Calculated properties

Within r2SCAN, a neutral vacant Sb site (9-fold site) in Cs3KAg2Sb2 (Pm) (32-atom host supercell) is found to have a net spin magnetization integrated over the cell of 1 Bohr magnetons and a largest single-site spin moment (m_max) of 0.059 Bohr magnetons.